DFT results

compound, symmetry, system, theory, result
SnMoO2, #12, "(0 0 1) surface plane, half a plane of Sn termination above O", r2SCAN+rVV10, local magnetic moment of the topmost Mo atoms 0.95 μB
Fe7SnN2, #123, "(1 0 1) surface plane, half a plane of FeSn termination above Fe2N", r²SCAN, local magnetic moment of the topmost Fe atoms 2.87 μB
Fe2BP3O12, #176, "(10-11) surface plane, O (out of FePO2) termination above O, FePO (out of FePO2) and O", r2SCAN+U, local magnetic moment of the topmost Fe atoms 3.81 μB
La2Cu2O5, #15, "(0 0 1) surface plane, Cu termination above CuO2", r²SCAN, local magnetic moment of the topmost Cu atoms 0.51 μB
Ti4InN, Cmcm, "(010) surface, ending in half a plane of Ti over TiInN", r²SCAN, local magnetic moment of the topmost Ti atoms 0.69 μB
Eu2In, Pnma, "(001) surface, ending in Eu over In", r²SCAN, local magnetic moment of the topmost Eu atoms 7.01 μB
Nb4FeP, P4/mcc, "(001) surface, ending in half a plane of FeP over 4 Nb", r²SCAN, local magnetic moment of the topmost Fe atoms 2.78 μB
Ba5In2Al2IrO13Cl, #194, "(0001) surface plane, half a plane of BaOCl termination above Al", r²SCAN, local magnetic moment of the topmost Ir atoms 0.80 μB